DFT results

Crystal; Symmetry; Case; Theory; Ionization energy [eV]
silver indium selenide; R3m; (11-20) slab, 6.5 Å thick film; r2SCAN; 5.58
Sb2 Se1 Te2; P2/m; nanosheet, 3 ML; HSE12; 5.18